Computed values

Q: What does r2SCAN give for Rb2TeBr3Cl3 (#8)?
A: The average volume per atom is 33.3 Å³/atom.

Task: estimate the HSE06 result for AlInCuLiS4 (#82).
Answer: average volume per atom 20.5 Å³/atom

Q: What does r2SCAN give for ordered LiAlSe1.5Te0.5 (#5)?
A: The average volume per atom is 24.8 Å³/atom.

Q: What does MACE-MPA-0+D3(BJ) (machine-learned potential) give for ordered Cd0.8Hg0.2Se (#160) (under an applied pressure of 8 GPa)?
A: The average volume per atom is 25.5 Å³/atom.

Q: What does HSE06 give for SbSO (I4/mmm) (-2% uniaxial strain along [110])?
A: The average volume per atom is 17.1 Å³/atom.

Q: What does r2SCAN give for ordered Hf0.5Ti1.5Zr2N (#69)?
A: The average volume per atom is 16.9 Å³/atom.

Task: estimate the r2SCAN result for PtCsH2 (#63).
Answer: average volume per atom 22.2 Å³/atom

Q: What does r2SCAN give for ordered Ta0.5Nb0.5 (#67)?
A: The average volume per atom is 18.0 Å³/atom.